Calculated properties

Calculations on Zn replacing Al (ZnAl) in AlSb (net charge -1 e) with HSE06 yield an onsite force constant Φ_ii of the zinc atom along any direction of 5.8 eV/Å².